Calculated properties

| Formula | Space group | Case | Theory | Ionization energy [eV] |
|---|---|---|---|---|
| tetragonal TlInSe2 | I4/mcm | (110) surface | r2SCAN+rVV10 | 4.64 |
| Rb2In2As2O(001) surface | C2/m, monoclinic | - | r2SCAN+rVV10 | 3.56 |